DFT results

amorphous InGaZnO4 generated with a cooling rate of 3 K/ps, Zn atom (bonded to 4 O; 3.38 Å from the defect) at interstitial H (charge -1; as H on metal; nearest metals Zn at 1.6 Å, Zn at 1.8 Å, Ga at 3.0 Å, Zn at 3.4 Å and Zn at 3.4 Å) | r²SCAN (remark: not checked against measurements; a learned potential made the glass; usually not the lowest form at this charge; includes a lasting rearrangement of the glass; without the cell's charged background, about 0.2 eV higher per unit of positive charge; with the core hole its sign may differ) | Zn 1s binding energy shift in the initial-state approximation, relative to the Zn mean in the pristine film: 0.34 eV | initial-state Zn 1s core-level binding energy shift relative to the same atom in the defect-free structure: 0.08 eV